DFT results

Crystal, Symmetry, Case, Functional, Remark, Result
gaseous SiH⁻, -, "triplet, anion of: silylidyne radical", B2GP-PLYP-D3(BJ)//ωB97X-D3(BJ), "the singlet is spin-contaminated, so the true gap is probably about twice this", E(singlet) − E(triplet) 0.22 eV
the reaction Al(CH3CH(CH2)CH3)(acac)* → Al(acac)* + CH3CH(CH2)CH3* on Al/Sc-terminated Al3Sc(111), -, acac: acetylacetonate, RPBE//rev-vdW-DF2, this method puts whole depositions too far uphill, Δ_rE for separately adsorbed species -0.11 eV
m-phase HfO2 (P21/c) with a titanium content of 6.25% of all cations, -, "in-plane lattice fixed to the polar phase's (001) plane at -2% biaxial strain, most stable orientation of this phase, one Hf30Ti2O64 special quasirandom structure", r²SCAN, not checked against measurements, "one third of the trace of the static dielectric tensor at fixed strain 18.0; out-of-plane static dielectric constant (constant strain, long axis parallel to the film normal, twofold axis perpendicular to it) 15.3; average ion-clamped dielectric constant ε_∞ 4.71; minimum principal value of the static relative permittivity tensor at fixed strain 14.7; intermediate principal value of the clamped static dielectric tensor 19.3; maximum principal value of the clamped static dielectric tensor (constant strain) 20.1"
amorphous In-Zn-O with In:Zn = 1:2, -, "O atom (bonded to 3 In and 1 Zn; 2.80 Å from the defect) at an O vacancy holding two H (charge 0; as two H on metals; the missing O was bonded to 4 In; nearest metals In at 2.3 Å, In at 2.6 Å, In at 2.6 Å, In at 2.8 Å and Zn at 3.0 Å)", LAK on r2SCAN geometries, such values missed their lab check; a learned potential made the glass, nuclear quadrupole coupling constant C_Q of ¹⁷O 2.23 MHz
amorphous SiO2 with 4.1 OH/nm², -, "reaction O-H* + Mo(NMe2)4 → O-Mo(NMe2)3* + HNMe2 (Mo(NMe2)4 = tetrakis(dimethylamido)molybdenum), 1.45 nm² supercell, gas pressure 10 Pa", transition-state theory on HSE06-D3(BJ)//r2SCAN+rVV10, r2SCAN+rVV10 missed its lab check on sticking probabilities; a structure isn't fully relaxed; an upper limit; no saddle was found; one patch of a glass that a learned potential made; the slab has a lower form, "log₁₀ of the net reaction rate per surface site (s⁻¹) at 150 °C, side reactions ignored 4.2; log₁₀ of the net reaction rate per surface site (s⁻¹) at 250 °C, side reactions ignored 4.1; log₁₀ of the net reaction rate per surface site (s⁻¹) at 350 °C, side reactions ignored 4.1; log₁₀ of the net reaction rate per surface site (s⁻¹) at 450 °C, side reactions ignored 4.1"
Nb, "Im-3m, no. 229", "free-standing 1.16 nm thick (100) film, 7-atomic-layer-thick film", PBEsol on rescaled r2SCAN geometries, not checked against measurements, energy per atom relative to the bulk crystal at 0 K 0.507 eV per atom; excess energy normalized by the nominal surface area at 0 K 2.64 J/m²
"atomic F adsorbed on fluorinated monoclinic HfO2(001), with 7.6 bridging F per nm²", -, coverage of 0.95 nm⁻², r2SCAN+rVV10, "one of several forms of this termination; the surface is metastable, as it has a lower form", "deformation energy of the substrate 1.45 eV; interaction energy between the distorted adsorbate and distorted surface -3.76 eV; E_ads,nl (nonlocal dispersion part of the adsorption energy) -0.09 eV; ΔZPE of adsorption 0.06 eV; maximum adsorbate vibrational wavenumber (harmonic approximation) 572 cm^-1"
CH3C(CH)O adsorbed on Si-terminated NiSi2(111), -, -, rev-vdW-DF2, -, q_ads (Bader) -1.45 e; Δφ on adsorption at 1.15 nm² per adsorbate -0.33 eV; wavenumber of the stiffest harmonic adsorbate mode 3053 cm^-1